First-principles data

HSE06 on r2SCAN+rVV10 geometries predicts that the 180° DW on (010) in o-ZrO₂ (Pca21) (with the tetragonal pattern reversed and the polar layers in register, which is locally Pbca, strained across the polar axis by 0% along a and -1.5% along b) (remark: not checked against measurements) has a domain wall formation energy per unit area of -21.8 mJ/m². r2SCAN on r2SCAN+rVV10 geometries predicts that the 180° DW on (010) in o-Hf₀.₈₃₃Y₀.₀₈₃Nb₀.₀₈₃O₂ (Pca21) (with the tetragonal pattern kept and the polar layers in register, one random arrangement of 216 sites) (remark: not checked against measurements; a lower form on the path isn't counted) has a domain wall formation energy per unit area of 325 mJ/m². LDA on r2SCAN+rVV10 geometries gives the 180° domain wall on the (11-20) plane in wurtzite AgI (the armchair inversion boundary, at -3% biaxial strain across the polar axis) (remark: not checked against measurements; the cell's two walls may interact; the functionals may have ended in unlike forms of the wall; a lower form on the path isn't counted) a domain wall formation energy per unit area of 5.4 mJ/m².